| crystal | case | method | remark | overall barrier height, largest energy difference between any state and a later, higher one, counting desorption [eV] |
|---|---|---|---|---|
| hydroxylated HfO<sub>2</sub> (monoclinic) (-111), 2.3 terminal + 2.3 bridging OH/nm^2 | reaction O-H* + VCl4 → O-VCl3* + HCl (first ligand exchange), A = 1.31 nm² per surface cell | HSE06-D3(BJ)//r²SCAN+rVV10 | r2SCAN+rVV10 missed its lab check on barriers; a higher saddle may lie on the way; a lower path may exist; no saddle was found; other bonds change too; the path ends above the lowest product, and the step's own rise may be far lower | 2.25 |